Compound & Case & Theory & Remark & Mean initial-state O 1s binding-energy shift (relative to the same atoms without the defect) [eV] \\
\hline
amorphous InGaZnO$_{4}$ (a-InGaZnO$_{4}$) & 10 non-hydroxyl O atoms (those within 4 Å of the defect) at interstitial H (charge +1; as a hydroxyl; nearest metals In at 2.4 Å, In at 2.7 Å, Zn at 2.8 Å, Ga at 2.8 Å and In at 2.9 Å) & r2SCAN & not checked against measurements; a learned potential made the glass; without the cell's charged background, about 0.2 eV higher per unit of positive charge & 0.09 \\